First-principles data

Crystal, System, Method, Remark, Result
SiO2 with incorporated nitrogen on Si(001), "Si dangling bond (backed by three Si, a centre of the Pb family) near the interface, 1.0 Å into the Si from interface 1, total charge 0, reaction: Si• + H2 → Si-H + H", LC-ωPBE, "one path at one site in one model; the released atom ends up bonded, not free; the same calculation in HSE06 missed its lab check", "initial-state energy, E_IS, with the lone neutral dangling bond and H2 in the gas phase as the energy zero 0.86 eV; apparent reaction barrier measured from the isolated neutral dangling bond and gaseous H2 1.40 eV; E_FS relative to neutral DB + H2(g) 0.94 eV; reaction energy at infinite separation of reactants and products 1.20 eV"
"near-interface dangling-bond defect on a Si atom bonded to three O atoms, in SiO2 on the polar (0001)/(000-1) surfaces of 4H-SiC", "4.6 Å into the amorphous SiO2 from interface 1, the Si face, (0001), of 4H-SiC against SiO2, total charge 0, reaction: Si• + H2 → Si-H + H", r²SCAN, one path at one site in one model; the same calculation in HSE06 missed its lab check, "initial-state energy, E_IS, with the lone neutral dangling bond and H2 in the gas phase as the energy zero -0.01 eV; apparent reaction barrier measured from the isolated neutral dangling bond and gaseous H2 0.44 eV; E_FS relative to neutral DB + H2(g) 0.35 eV; reaction energy at infinite separation of reactants and products 0.41 eV"
silicon dangling bond with two silicon back bonds and one oxygen back bond near the interface of aluminum-doped HfO2 on SiO2/Si(001), "0.5 Å into the Si from interface 1, the upper (001) face of Si against SiO2, total charge 0, reaction: Si• + H2 → Si-H + H", HISS, one path at one site in one model; the same calculation in HSE06 missed its lab check, "initial-state energy, E_IS, with the lone neutral dangling bond and H2 in the gas phase as the energy zero 0.09 eV; apparent reaction barrier measured from the isolated neutral dangling bond and gaseous H2 0.98 eV; E_FS relative to neutral DB + H2(g) 0.90 eV; reaction energy at infinite separation of reactants and products 0.81 eV"
an N dangling bond (backed by three Ga) near the interface of Si3N4 on the polar faces of GaN, "0.9 Å into the GaN from interface 2, the N face, (000-1), of GaN against Si3N4, total charge 0, reaction: N• + H2 → N-H + H", HISS, "one path at one site in one model; the released atom ends up bonded, not free; the start is hardly a minimum; not checked against measurements", "initial-state energy, E_IS, with the lone neutral dangling bond and H2 in the gas phase as the energy zero 0.74 eV"
Ge DB backed by three Ge atoms near the Ge(001)/GeO2 interface, "1.5 Å into the Ge from interface 2, total charge 0, reaction: Ge• + H2 → Ge-H + H", HISS, "one path at one site in one model; the released atom ends up bonded, not free; the reactants have a lower arrangement; not checked against measurements", "initial-state energy, E_IS, with the lone neutral dangling bond and H2 in the gas phase as the energy zero 0.25 eV"
an N dangling bond (backed by two Si) near the interface of Si3N4 on the polar faces of Al0.25Ga0.75N, "5.5 Å into the amorphous Si3N4 from interface 1, the metal face, (0001), of Al0.25Ga0.75N against Si3N4, total charge 0, reaction: N• + H2 → N-H + H", HISS, one path at one site in one model; an end point may not be fully relaxed; not checked against measurements, "initial-state energy, E_IS, with the lone neutral dangling bond and H2 in the gas phase as the energy zero 1.08 eV; reaction energy at infinite separation of reactants and products -0.37 eV"
"germanium dangling bond with two Si back-bonds and one Ge back-bond near the SiO2/Si0.75Ge0.25(001) interface, Si0.75Ge0.25 relaxed", "0.9 Å into the Si0.75Ge0.25 from interface 1, total charge 0, reaction: Ge• + H2 → Ge-H + H", r²SCAN, "one path at one site in one model; the released atom ends up bonded, not free; an end point may not be fully relaxed; the same calculation in HSE06 missed its lab check", "initial-state energy, E_IS, with the lone neutral dangling bond and H2 in the gas phase as the energy zero 0.00 eV; apparent reaction barrier measured from the isolated neutral dangling bond and gaseous H2 1.27 eV; E_FS relative to neutral DB + H2(g) 0.75 eV; reaction energy at infinite separation of reactants and products 1.36 eV"
a Ge dangling bond (backed by two Si and one Ge) near the interface of SiO2 on relaxed Si0.25Ge0.75(001), "0.9 Å into the Si0.25Ge0.75 from interface 1, total charge 0, reaction: Ge• + H2 → Ge-H + H", r²SCAN, "one path at one site in one model; the released atom ends up bonded, not free; the same calculation in HSE06 missed its lab check", "initial-state energy, E_IS, with the lone neutral dangling bond and H2 in the gas phase as the energy zero -0.01 eV; apparent reaction barrier measured from the isolated neutral dangling bond and gaseous H2 0.65 eV; reaction energy at infinite separation of reactants and products 1.38 eV"